Computed values

Task: estimate the DFT-r2SCAN result for Ti8GeSi7 in P-1.
Answer: shear elastic modulus 102 GPa and Young's modulus (Y) 250 GPa

Q: What does r²SCAN+rVV10 with HSE06 band edges give for CuAu-I-type MnPt (110) on orthorhombic Bi2SiO5 (100) (remark: this method failed a lab check: a barrier's change between two metals on one substrate)?
A: The n-type SBH is 1.94 eV and the p-type SBH is 1.80 eV.

Task: estimate the r²SCAN+rVV10 result for P63/mmc Nd(0001) on I4/mmm Y2BiO2(001), fit 2.
Answer: work of separation 2.50 J/m2, shortest interatomic distance across the interface 3.14 Å and work function difference (film minus the substrate) -1.90 eV

Q: What does r²SCAN+rVV10 give for hexagonal TaB2 (10-12) with a body-centered cubic Li (110) overlayer, coincidence cell 4?
A: The work of separation is 2.53 J/m2, the shortest interatomic distance across the interface is 2.18 Å and the work function difference (film minus the substrate) is -1.78 eV.

Q: What does r²SCAN+rVV10 give for F-43m ZnTe(100) on I-4 ZnGa2Te4(100)?
A: The work of separation is 0.306 J/m2, the shortest interatomic distance across the interface is 2.75 Å and the interface dipole barrier is 0.870 eV.

Task: estimate the r²SCAN+rVV10 result for C2/m Ni3Sn4(20-1) on Pm-3m ScPt(111).
Answer: work of separation 2.49 J/m2, shortest interatomic distance across the interface 2.49 Å and work function difference (film minus the substrate) 0.0685 eV

Task: estimate the r²SCAN+rVV10 result for tetragonal BaHI (001) with an InSe (0001) [P-6m2] overlayer.
Answer: work of separation 0.181 J/m2, shortest interatomic distance across the interface 3.78 Å and interface dipole barrier 0.136 eV

Q: What does r²SCAN+rVV10 with HSE06 band edges give for the orthorhombic La4O4Se3 (010)/cubic GeTe (100) heterojunction, coincidence cell 2?
A: The valence band lineup (film measured from the substrate) is -1.08 eV and the conduction band lineup (film measured from the substrate) is 0.871 eV.

Task: estimate the DFT-r2SCAN result for SiGe (110) covered by ScGe.
Answer: specific interface energy γi 0.931 J/m2

Q: What does r²SCAN+rVV10 with HSE06 band edges give for HfNI on BiClTe?
A: The conduction band lineup (top layer measured from the bottom layer) is 0.552 eV.

Task: estimate the r²SCAN+rVV10 result for tetragonal MoO2 (100) with a L12 ThRh3 (100) overlayer, coincidence cell 2.
Answer: shortest interatomic distance across the interface 2.13 Å

Task: estimate the r²SCAN+rVV10 with HSE06 band edges result for F-43m InAs(110) on I-42d ZnSnSb2(110).
Answer: valence band lineup (film measured from the substrate) -0.586 eV and conduction band lineup (film measured from the substrate) -0.657 eV

Task: estimate the r²SCAN+rVV10 result for Pd(001) on SrO(001) (rock salt structure).
Answer: interface spacing 2.51 Å

Task: estimate the r²SCAN+rVV10 result for tetragonal CuAlS2 (110) with a cubic Y2O3 (110) overlayer.
Answer: work of separation 1.79 J/m2, shortest interatomic distance across the interface 1.76 Å and interface dipole barrier -3.32 eV

Q: What does r²SCAN with HSE06 band edges give for Er3Si5 on Ge(001) (remark: 4f levels left out)?
A: The n-type SBH is 0.416 eV and the p-type SBH is 0.237 eV.

Task: estimate the a dielectric-dependent hybrid + spin-orbit coupling result for the junction between LaScO3 and KTaxSb1−xO3 (x = 0.5), (001) orientation, at the in-plane lattice constant of GdScO3 (remark: this method failed a lab check: barrier for electrons).
Answer: conduction band lineup (second layer measured from the first layer) -1.64 eV